First-principles data

According to transition-state theory on optB88-vdW//r2SCAN+rVV10, the reaction Mo(CO)6 → Mo(CO)5* + CO at a full inhibitor layer of CF3COOH (bound by CF3COOH + OH* → C2O2F3* + H2O; 3.4 per nm²), less one molecule per cell, on a-SiO2 (4.1 OH/nm²) (1.45 nm² surface unit cell, gas-phase pressure of 10 Pa) (remark: not checked against measurements; one patch of a glass that a learned potential made; the slab has a lower form; with estimated vibrations) has an Arrhenius activation energy at 250 °C, relative to the adsorbed state of 1.34 eV, a log10 of the rate constant from the adsorbed state in s⁻¹ at 250 °C of -0.7, a log10 of the backward rate constant (s⁻¹) at 250 °C of 8.0, an Arrhenius activation energy for product desorption into the gas phase at 250 °C of 0.21 eV, a log10 of the desorption rate constant of the gaseous product in s⁻¹ at 250 °C of 11.5 and a log10 of the reactive sticking coefficient at 250 °C of -10.3. At the transition-state theory on r2SCAN+rVV10 level, the reaction N-H* + HfCpCl3 → N-Hf(C5H5)Cl2* + HCl (HfCpCl3 = trichloro(cyclopentadienyl)hafnium) at a full inhibitor layer of acetic acid (bound by AcOH + NH2* → C2H3O2* + NH3; 4.3 per nm²), less one molecule per cell, on amorphous Si3N4 with 4.3 NH2 and 4.3 NH per nm² (1.16 nm² cell, gas at 10 Pa) (remark: not checked against measurements; its edge-sharing tetrahedra may be unusually reactive; one patch of a glass that a learned potential made; the slab has a lower form; with estimated vibrations) shows an Arrhenius activation energy at 250 °C, relative to the adsorbed state of 1.63 eV, a log10 of the frequency factor for reaction of the adsorbed molecule in s⁻¹ at 250 °C of 13.1, a log10 of the rate constant from the adsorbed state in s⁻¹ at 250 °C of -2.6 and a log10 of the reactive sticking coefficient at 250 °C of -10.0.